First-principles data

Crystal & Symmetry & Theory & Calculated E_gap [eV] \\
\hline
Ge2Te3 & C2/c, No. 15 & HSE06 & 1.51 \\